We ran HSE06 on Zr3SeS2 (R32) and found that its transverse speed of sound in a polycrystal is 3.834 km/s and its elastic Debye temperature is 480.1 K.

When Ga4AlP2BiSb2 (Cm) is calculated with PET-MAD-S 1.6 (machine-learned potential), the transverse speed of sound in a polycrystal is 2.581 km/s and the elastic Debye temperature is 289.0 K.

We ran PET-OMAD-S (machine-learned potential) on Ga2SeSTe (Cc) and found that its transverse speed of sound in a polycrystal is 1.971 km/s and its elastic Debye temperature is 216.5 K.

When ordered Mg0.5HgZn0.5BeS3 (Cm) is calculated with SevenNet-0 (machine-learned potential), the transverse speed of sound in a polycrystal is 2.306 km/s and the elastic Debye temperature is 280.8 K.

When RbNa2Sc3Te6 (Cm) is calculated with PBEsol, the transverse speed of sound in a polycrystal is 1.884 km/s and the elastic Debye temperature is 200.8 K.

When Hf2InN2 (P2/m) is calculated with r²SCAN+D3(BJ), the transverse speed of sound in a polycrystal is 2.548 km/s and the elastic Debye temperature is 330.1 K.

When Sn7Pb (P-43m) is calculated with PET-MAD-S 1.6 (machine-learned potential), the transverse speed of sound in a polycrystal is 1.731 km/s and the elastic Debye temperature is 173.6 K.

When Al5N4P (Imm2) is calculated with PBEsol, the transverse speed of sound in a polycrystal is 5.229 km/s and the elastic Debye temperature is 758.9 K.

When LuWN3 (P21/m) is calculated with r2SCAN, the transverse speed of sound in a polycrystal is 2.245 km/s and the elastic Debye temperature is 303.2 K.

When Cd4Hg2S3TeSe2 (Cm) is calculated with Stillinger-Weber (force field), the transverse speed of sound in a polycrystal is 2.104 km/s and the elastic Debye temperature is 232.2 K.

When In2AlP2As (P3m1) is calculated with PBEsol, the transverse speed of sound in a polycrystal is 2.777 km/s and the elastic Debye temperature is 317.3 K.

We ran PET-OMat-S (machine-learned potential) on ordered Zr0.5Ti0.5Co3Al2 (I4/mmm) and found that its transverse speed of sound in a polycrystal is 2.469 km/s and its elastic Debye temperature is 355.0 K.

When YZr3 (Pmm2) is calculated with PBEsol, the transverse speed of sound in a polycrystal is 2.559 km/s and the elastic Debye temperature is 293.9 K.

We ran PBEsol on ordered Mg0.5Cd0.25Zn0.25S (Amm2) and found that its transverse speed of sound in a polycrystal is 2.486 km/s and its elastic Debye temperature is 296.1 K.

We ran PBEsol on Mo2IrNi (Pmmm) and found that its transverse speed of sound in a polycrystal is 3.281 km/s and its elastic Debye temperature is 455.2 K.

We ran PBEsol on Fr2CuAgS4 (Amm2) and found that its transverse speed of sound in a polycrystal is 0.999 km/s and its elastic Debye temperature is 101.1 K.

We ran PET-OMat-S (machine-learned potential) on Ta4V2N3 (C2/m) and found that its transverse speed of sound in a polycrystal is 2.900 km/s and its elastic Debye temperature is 415.6 K.

We ran PBEsol on YSc6InN8 (Cmmm) and found that its transverse speed of sound in a polycrystal is 5.207 km/s and its elastic Debye temperature is 754.4 K.

When Nb6Pt3CuNi2 (C2/m) is calculated with PET-OMat-S (machine-learned potential), the transverse speed of sound in a polycrystal is 2.643 km/s and the elastic Debye temperature is 352.3 K.

We ran PET-OMAD-S (machine-learned potential) on Y2VAsO8 (I-4m2) and found that its transverse speed of sound in a polycrystal is 3.431 km/s and its elastic Debye temperature is 484.6 K.

We ran PBEsol on ordered CaSe0.25Te0.75 (Cmmm) and found that its transverse speed of sound in a polycrystal is 2.506 km/s and its elastic Debye temperature is 267.2 K.

When Sr4SeTe2S (Cmmm) is calculated with PET-OMat-S (machine-learned potential), the transverse speed of sound in a polycrystal is 2.328 km/s and the elastic Debye temperature is 237.0 K.

We ran EAM (force field) on Ni3CuPt2 (C2/m) and found that its transverse speed of sound in a polycrystal is 2.043 km/s and its elastic Debye temperature is 299.9 K.

We ran r2SCAN on Cs2TeCl2Br4 (I4/mmm) and found that its transverse speed of sound in a polycrystal is 1.282 km/s and its elastic Debye temperature is 128.4 K.

When NaLa2RbTe4 (P2/m) is calculated with PBEsol, the transverse speed of sound in a polycrystal is 1.701 km/s and the elastic Debye temperature is 169.0 K.

When Ba3SrAsSe2I (Pm) is calculated with PBEsol, the transverse speed of sound in a polycrystal is 2.010 km/s and the elastic Debye temperature is 201.8 K.

When ordered Cs1.5Rb0.5CuP (Pm) is calculated with PBEsol, the transverse speed of sound in a polycrystal is 1.249 km/s and the elastic Debye temperature is 133.6 K.

We ran PET-OMat-S (machine-learned potential) on Rb2FeIr3As4 (C222) and found that its transverse speed of sound in a polycrystal is 1.944 km/s and its elastic Debye temperature is 227.1 K.

We ran PBEsol on Al3GaGeAs2Se (Cm) and found that its transverse speed of sound in a polycrystal is 2.958 km/s and its elastic Debye temperature is 343.4 K.

When CaCdZnS3 (Cm) is calculated with PBEsol, the transverse speed of sound in a polycrystal is 1.776 km/s and the elastic Debye temperature is 206.8 K.

We ran PET-OMat-S (machine-learned potential) on LaPrPt10 (Immm) and found that its transverse speed of sound in a polycrystal is 2.174 km/s and its elastic Debye temperature is 271.6 K.

When Al3SbS4Se2 (Cm) is calculated with PBEsol, the transverse speed of sound in a polycrystal is 2.052 km/s and the elastic Debye temperature is 230.9 K.